Simulation summary

a-InGaO (In:Ga = 1:2), O atom (bonded to 2 In and 1 Ga; 3.19 Å from the defect) at an O vacancy (charge +2; the missing O was bonded to 4 In; nearest metals In at 2.0 Å, In at 2.2 Å, In at 2.5 Å, Ga at 3.2 Å and In at 3.5 Å)
functional: HSE06 on r2SCAN geometries
remark: such values missed their lab check; a learned potential made the glass; includes a lasting rearrangement of the glass
quadrupole coupling C_Q of ¹⁷O: 4.92 MHz

amorphous InGaZnO4 (cooled at 3 K/ps), O atom (bonded to 2 Ga and 1 Zn; 2.58 Å from the defect) at an O vacancy holding one H (charge -1; as H on metal; the missing O was bonded to 2 Ga and 1 Zn; nearest metals Ga at 1.6 Å, Zn at 1.7 Å, Ga at 2.1 Å, Ga at 3.1 Å and Zn at 3.5 Å)
functional: HSE06 on r2SCAN geometries
remark: such values missed their lab check; a learned potential made the glass; it may ionize in a larger cell; metals trap two of the electrons, and in HSE06 such forms are almost never as stable as charge +1
quadrupole coupling C_Q of ¹⁷O: 4.76 MHz

amorphous 5:1:3 indium-gallium-zinc oxide, O atom (bonded to 1 In, 2 Ga and 1 Zn at 1.90 to 2.27 Å), pristine structure from quench run 2
functional: LAK on r2SCAN geometries
remark: such values missed their lab check; a learned potential made the glass
quadrupole coupling C_Q of ¹⁷O: 2.98 MHz

amorphous 2:1:1 indium-gallium-zinc oxide, O atom (bonded to 2 In and 1 Ga; 3.77 Å from the defect) at interstitial H (charge -1; as a hydroxyl; nearest metals Ga at 2.4 Å, In at 2.5 Å, In at 2.6 Å, Zn at 2.7 Å and In at 3.0 Å)
functional: r2SCAN
remark: such values missed their lab check; a learned potential made the glass; it may ionize in a larger cell; metals trap two of the electrons, and in HSE06 such forms are almost never as stable as charge +1
quadrupole coupling C_Q of ¹⁷O: 4.02 MHz
field-gradient asymmetry η: 0.58

amorphous Ga-Zn oxide (Ga:Zn = 2:1), O atom (bonded to 3 Ga; to 3 Ga and 1 Zn without the defect; 3.17 Å from the defect) at interstitial H (charge -1; as H on metal; nearest metals Zn at 1.7 Å, Zn at 1.8 Å, Zn at 1.9 Å, Ga at 3.1 Å and Ga at 3.5 Å)
functional: LAK on r2SCAN geometries
remark: such values missed their lab check; a learned potential made the glass; usually not the lowest form at this charge; includes a lasting rearrangement of the glass; the sign means little, as η is near 1
quadrupole coupling C_Q of ¹⁷O: -4.07 MHz

amorphous In-Ga oxide (In:Ga = 1:1), O atom (bonded to 1 In and 2 Ga at 1.86 to 2.09 Å), defect-free, quenched sample 3
functional: HSE06 on r2SCAN geometries
remark: such values missed their lab check; a learned potential made the glass; the sign means little, as η is near 1
quadrupole coupling C_Q of ¹⁷O: -4.07 MHz

a-GaZnO (Ga:Zn = 1:5), O atom (bonded to 1 Ga and 2 Zn; 3.03 Å from the defect) at an O vacancy holding one H (charge +1; as H on metal; the missing O was bonded to 4 Zn; nearest metals Zn at 1.7 Å, Zn at 2.1 Å, Zn at 2.8 Å, Zn at 3.2 Å and Zn at 3.6 Å)
functional: LAK on r2SCAN geometries
remark: such values missed their lab check; a learned potential made the glass; includes a lasting rearrangement of the glass
quadrupole coupling C_Q of ¹⁷O: 4.52 MHz

amorphous In-Ga-Zn oxide (In:Ga:Zn = 1:3:6), O atom (bonded to 1 In, 1 Ga and 1 Zn; to 1 In, 1 Ga and 2 Zn without the defect; 2.65 Å from the defect) at interstitial H (charge -1; as H on metal; nearest metals Zn at 1.7 Å, Zn at 1.7 Å, Zn at 2.9 Å, Ga at 3.0 Å and Zn at 3.3 Å)
functional: HSE06 on r2SCAN geometries
remark: such values missed their lab check; a learned potential made the glass; usually not the lowest form at this charge; includes a lasting rearrangement of the glass
quadrupole coupling C_Q of ¹⁷O: 4.66 MHz

a-InZnO (In:Zn = 1:5), O atom (bonded to 1 In and 3 Zn; 3.43 Å from the defect) at interstitial H (charge -1; as H on metal; nearest metals Zn at 1.6 Å, Zn at 1.7 Å, Zn at 2.7 Å, Zn at 2.8 Å and In at 2.8 Å)
functional: r2SCAN
remark: such values missed their lab check; a learned potential made the glass; usually not the lowest form at this charge
quadrupole coupling C_Q of ¹⁷O: 2.98 MHz
field-gradient asymmetry η: 0.79

amorphous 1:1:2 indium-gallium-zinc oxide, O atom (bonded to 2 In and 2 Zn; 2.73 Å from the defect) at an O vacancy holding two H (charge +2; as one H on metal and a hydroxyl; the missing O was bonded to 1 In, 1 Ga and 2 Zn; nearest metals In at 2.0 Å, Zn at 2.2 Å, Zn at 2.4 Å, Ga at 2.6 Å and Zn at 3.5 Å)
functional: LAK on r2SCAN geometries
remark: such values missed their lab check; a learned potential made the glass; includes a lasting rearrangement of the glass
quadrupole coupling C_Q of ¹⁷O: -1.61 MHz

amorphous 1:4:1 indium-gallium-zinc oxide, O atom (bonded to 3 Ga; 2.68 Å from the defect) at interstitial H (charge -1; as H on metal; nearest metals Ga at 1.6 Å, Ga at 1.7 Å, Ga at 2.9 Å, Ga at 3.1 Å and Ga at 3.2 Å)
functional: LAK on r2SCAN geometries
remark: such values missed their lab check; a learned potential made the glass; usually not the lowest form at this charge
quadrupole coupling C_Q of ¹⁷O: 4.54 MHz

amorphous In-Zn oxide (In:Zn = 1:2), O atom (bonded to 3 In and 1 Zn; 3.25 Å from the defect) at an O vacancy (charge 0; the missing O was bonded to 3 In and 1 Zn; nearest metals In at 1.2 Å, Zn at 2.1 Å, In at 2.3 Å, In at 3.1 Å and In at 3.2 Å)
functional: r2SCAN
remark: such values missed their lab check; a learned potential made the glass; the structure isn't a minimum in HSE06
quadrupole coupling C_Q of ¹⁷O: -2.37 MHz
field-gradient asymmetry η: 0.38

amorphous 3:1:2 indium-gallium-zinc oxide, O atom (bonded to 2 In, 1 Ga and 1 Zn; 2.97 Å from the defect) at an O vacancy holding one H (charge +1; as H on metal; the missing O was bonded to 2 In and 2 Zn; nearest metals Zn at 1.9 Å, In at 2.1 Å, In at 2.9 Å, Zn at 3.1 Å and Ga at 3.1 Å)
functional: HSE06 on r2SCAN geometries
remark: such values missed their lab check; a learned potential made the glass
quadrupole coupling C_Q of ¹⁷O: 1.44 MHz

amorphous In-Ga-Zn oxide (In:Ga:Zn = 4:1:1), O atom (bonded to 2 In and 1 Ga; to 3 In and 1 Ga without the defect; 3.48 Å from the defect) at an O vacancy (charge +2; the missing O was bonded to 2 In and 2 Zn; nearest metals In at 2.0 Å, Zn at 2.4 Å, In at 2.7 Å, Zn at 2.8 Å and In at 3.4 Å)
functional: r2SCAN
remark: such values missed their lab check; a learned potential made the glass; includes a lasting rearrangement of the glass
quadrupole coupling C_Q of ¹⁷O: 5.39 MHz
field-gradient asymmetry η: 0.51

amorphous Ga2O3, O atom (bonded to 3 Ga; 2.27 Å from the defect) at interstitial H (charge -1; as H on metal; nearest metals Ga at 1.6 Å, Ga at 2.3 Å, Ga at 2.6 Å, Ga at 2.7 Å and Ga at 3.1 Å)
functional: HSE06 on r2SCAN geometries
remark: such values missed their lab check; a learned potential made the glass; usually not the lowest form at this charge; includes a lasting rearrangement of the glass
quadrupole coupling C_Q of ¹⁷O: 6.03 MHz

a-In₂O₃, O atom (bonded to 4 In at 2.10 to 2.61 Å), pristine structure from quench run 4
functional: HSE06 on r2SCAN geometries
remark: such values missed their lab check; a learned potential made the glass
quadrupole coupling C_Q of ¹⁷O: -3.71 MHz

amorphous In-Ga-Zn oxide (In:Ga:Zn = 2:3:1), O atom (bonded to 2 Ga and 1 Zn at 1.83 to 2.24 Å), defect-free, quenched sample 2
functional: LAK on r2SCAN geometries
remark: such values missed their lab check; a learned potential made the glass
quadrupole coupling C_Q of ¹⁷O: 4.61 MHz

amorphous 5:1:6 indium-gallium-zinc oxide, O atom (bonded to 4 In; 3.10 Å from the defect) at an O vacancy (charge +2; the missing O was bonded to 2 In and 1 Zn; nearest metals Zn at 2.1 Å, In at 2.4 Å, In at 2.4 Å, Zn at 3.0 Å and In at 3.3 Å)
functional: LAK on r2SCAN geometries
remark: such values missed their lab check; a learned potential made the glass; includes a lasting rearrangement of the glass
quadrupole coupling C_Q of ¹⁷O: -2.12 MHz

amorphous 10:1:1 indium-gallium-zinc oxide, O atom (bonded to 3 In at 2.06 to 2.15 Å), pristine structure from quench run 2
functional: HSE06 on r2SCAN geometries
remark: such values missed their lab check; a learned potential made the glass
quadrupole coupling C_Q of ¹⁷O: 5.29 MHz

amorphous In-Ga-Zn oxide (In:Ga:Zn = 3:1:1), O atom (bonded to 1 In and 2 Ga at 1.85 to 2.12 Å), defect-free, quenched sample 3
functional: r2SCAN with semicore states
remark: such values missed their lab check; a learned potential made the glass
quadrupole coupling C_Q of ¹⁷O: 5.07 MHz

a-InZnO (In:Zn = 1:1), O atom (bonded to 4 In at 2.12 to 2.32 Å), pristine structure from quench run 4
functional: r2SCAN with semicore states
remark: such values missed their lab check; a learned potential made the glass
quadrupole coupling C_Q of ¹⁷O: -1.62 MHz

amorphous 1:3:2 indium-gallium-zinc oxide, O atom (bonded to 3 Ga at 1.86 to 1.89 Å) (the lower in coupling of 2 such), pristine structure from quench run 4
functional: LAK on r2SCAN geometries
remark: such values missed their lab check; a learned potential made the glass
quadrupole coupling C_Q of ¹⁷O: 5.54 MHz

amorphous 1:2:1 indium-gallium-zinc oxide, O atom (bonded to 1 In, 1 Ga and 1 Zn; 3.81 Å from the defect) at an O vacancy holding two H (charge 0; as two H on metals; the missing O was bonded to 1 In, 2 Ga and 1 Zn; nearest metals Ga at 1.8 Å, Ga at 2.1 Å, In at 2.1 Å, Zn at 2.6 Å and Zn at 3.6 Å)
functional: LAK on r2SCAN geometries
remark: such values missed their lab check; a learned potential made the glass; the sign means little, as η is near 1
quadrupole coupling C_Q of ¹⁷O: -3.95 MHz

amorphous Ga-Zn oxide (Ga:Zn = 1:1), O atom (bonded to 2 Ga and 1 Zn; 2.24 Å from the defect) at an O vacancy holding one H (charge -1; as H on metal; the missing O was bonded to 2 Ga and 2 Zn; nearest metals Zn at 1.9 Å, Ga at 2.1 Å, Ga at 2.1 Å, Zn at 2.2 Å and Zn at 3.2 Å)
functional: HSE06 on r2SCAN geometries
remark: such values missed their lab check; a learned potential made the glass; metals trap two of the electrons, and in HSE06 such forms are almost never as stable as charge +1
quadrupole coupling C_Q of ¹⁷O: 5.69 MHz

amorphous 2:1:2 indium-gallium-zinc oxide, O atom (bonded to 1 In, 1 Ga and 2 Zn; to 1 In, 1 Ga and 1 Zn without the defect; 3.28 Å from the defect) at an O vacancy holding one H (charge -1; as H on metal; the missing O was bonded to 3 In and 1 Ga; nearest metals Ga at 1.6 Å, In at 2.2 Å, In at 2.4 Å, In at 2.5 Å and Ga at 3.4 Å)
functional: HSE06 on r2SCAN geometries
remark: such values missed their lab check; a learned potential made the glass; the structure isn't a minimum in HSE06; it may ionize in a larger cell; metals trap two of the electrons, and in HSE06 such forms are almost never as stable as charge +1
quadrupole coupling C_Q of ¹⁷O: 3.68 MHz

amorphous 2:2:1 indium-gallium-zinc oxide, O atom (bonded to 2 In and 1 Ga at 1.97 to 2.21 Å), pristine structure from quench run 5
functional: r2SCAN with semicore states
remark: such values missed their lab check; a learned potential made the glass
quadrupole coupling C_Q of ¹⁷O: 1.36 MHz